crystal & space group & case & functional & change of the cell's net moment with one Ga atom added [μB] \\
\hline
rhombohedral YZrN$_2$ & R$\bar{3}$m, rhombohedral & gallium interstitial defect ($\mathrm{Ga_{i}}$) & r²SCAN & 0.00 \\
tetragonal MgZr$_4$N$_5$ & I4/m, tetragonal & gallium interstitial defect ($\mathrm{Ga_{i}}$) & r²SCAN & 0.00 \\
Fe4AlSi3 & P4/mmm & interstitial Ga & r²SCAN & 2.92 \\